DFT results

ZnAlON (No. 29) by DFT (r2SCAN) → formation energy per atom -1.69 eV per atom